First-principles data

Within HSE, Ag2 Au1 Cs4 Cu1 Te4 [Imm2] is found to have a hole mass (harmonic mean over directions) of 0.180 m_e and an energy of mixing from Cs2AgAuTe2 and Cs2AgCuTe2 in the P-6m2 structure of -3.072 meV/atom.
C1 S1 Y2 [R3m] was studied in r²SCAN, where its hole mass (harmonic mean over directions) equals 0.444 m_e.
Within r2SCAN+D4, S1 Se7 Si4 [P3m1] is found to have a hole mass (harmonic mean over directions) of 0.401 m_e and an energy of mixing from SiS2 and SiSe2 in the P-3m1 structure of 7.403 meV/atom.
Within HSE, Ge5 S4 Te1 [R$\bar{3}$m] (remark: doubtful) is found to have a hole mass (harmonic mean over directions) of 0.043 m_e.
In2AlGaTe2Se2 [P1] was studied in r²SCAN, where its hole mass (harmonic mean over directions) equals 0.540 m_e and its energy of mixing from In2AlGaSe4 and In2AlGaTe4 in the Cm structure equals 5.351 meV/atom.
Within GGA-PBEsol, Be1 Cd2 Hg1 S4 [R3m] is found to have a hole mass (harmonic mean over directions) of 0.295 m_e, a shear modulus (Hill average) of 17.80 GPa, a Young's modulus (Hill average) of 48.88 GPa, an elastic constant C11 of 80.14 GPa and an elastic constant C12 of 48.25 GPa.
Br1 Cs1 F3 O1 Ta1 [P1] was studied in GGA-PBEsol (remark: doubtful), where its hole mass (harmonic mean over directions) equals 7.492 m_e.
Rb2NbSeBr3F2 [Fmm2] was studied in mBEEF (remark: doubtful), where its hole mass (harmonic mean over directions) equals 1.574 m_e.